* Zr3NiAu2Zn3 in P-62m, no. 189: r2SCAN meta-GGA minimum Ni–Zn interatomic distance 2.51 Å, minimum Au–Zn interatomic distance 2.72 Å, minimum Zr–Ni interatomic distance 2.72 Å
* Li2GaH5 in I4_1/amd, no. 141: r2SCAN meta-GGA Bader partial charge averaged over Li sites 0.89 e, Bader partial charge averaged over Ga sites 1.15 e, Bader partial charge averaged over H sites -0.59 e
* Zr6MnCu in I4/mmm, no. 139: r2SCAN meta-GGA mean atoms-in-molecules (AIM) basin volume for Zr 20.6 Å³, mean atoms-in-molecules (AIM) basin volume for Mn 20.6 Å³, mean atoms-in-molecules (AIM) basin volume for Cu 19.8 Å³
* Sr2CuO2Br2 in I4/mmm, no. 139: r²SCAN+rVV10 average electron effective mass 1.10 m_0
* CuAl2Cr3S8 in R3m, no. 160: r2SCAN meta-GGA bulk modulus 98 GPa
* LaSe2F in Pm, no. 6: r²SCAN+rVV10 formation enthalpy -2.4 eV atom⁻¹
* MgGa2Bi in P4/mmm, no. 123: r2SCAN meta-GGA DOS at the Fermi level (SOC included) 0.33 per eV per atom
* C7H15NO3 in P21: r²SCAN+rVV10 electron effective mass along c 1.5 m_0, m_e* along b 3.3 m_0, electron effective mass m* parallel to the reciprocal axis a* 23 m_0